{"formula": "B-tantala", "case": "(001) surface plane, 5.4 Å thick film", "xc": "DFT (r2SCAN)", "calculated E_gap [eV]": 3.15, "expt.": "bulk Ta2O5 (phase not stated): band gap = 4.1 eV (approximate value)"}
{"formula": "HfNbInC", "sg": "P3̄m1, trigonal", "xc": "hybrid DFT (HSE06)", "calculated E_gap [eV]": 0.00}
{"formula": "TiIrZn₂", "sg": "F4̄3m, cubic", "case": "(110) surface plane, 12.9 Å thick film", "xc": "hybrid DFT (HSE06)", "calculated E_gap [eV]": 0.00}
{"formula": "Sr₅Si₄", "sg": "C2/m, monoclinic", "case": "(010) surface plane, 4.8 Å thick film", "xc": "HISS", "calculated E_gap [eV]": 0.00}
{"formula": "tin ditelluride", "sg": "P3̄m1, trigonal", "case": "(0001) surface plane, 11.3 Å thick film", "xc": "hybrid DFT (HSE06)", "calculated E_gap [eV]": 0.00}
{"formula": "Sr₂Cu₂HfSe₅", "sg": "C2/m, monoclinic", "case": "(010) surface plane, 4.0 Å thick film", "xc": "hybrid DFT (HSE06)", "calculated E_gap [eV]": 2.88}
{"formula": "Ba₃Sr₂Pd", "sg": "Immm, orthorhombic", "case": "(010) surface plane, 9.3 Å thick film", "xc": "hybrid DFT (HSE06)", "calculated E_gap [eV]": 0.00}
{"formula": "Nb₇Fe₆", "sg": "R3̄m, rhombohedral", "xc": "DFT (r2SCAN)", "calculated E_gap [eV]": 0.00}
{"formula": "Ga₃PAs₂", "sg": "C2, monoclinic", "case": "(100) surface plane, 5.9 Å thick film", "xc": "DFT (PBEsol)", "calculated E_gap [eV]": 0.16}
{"formula": "TaNbW₄", "sg": "P3̄m1, trigonal", "case": "(112̄0) surface plane, 4.5 Å thick film", "xc": "DFT (PBEsol)", "calculated E_gap [eV]": 0.00}
{"formula": "Mn₅ZnGa₄", "sg": "P4/mmm, tetragonal", "xc": "hybrid DFT (HSE06)", "calculated E_gap [eV]": 0.00}
{"formula": "β-dichromium nitride", "sg": "P3̄1m, trigonal", "xc": "hybrid DFT (HSE06)", "calculated E_gap [eV]": 0.00, "expt.": "band gap = 0 eV (metallic, no gap)"}